DFT results

Calculations on a thin film exposing the (11-20) face of ScVB$_{4}$ (about 8 Å thick, with Lu for the outermost Sc) with HSE06 yield a theoretical band-gap energy of 0.0 eV.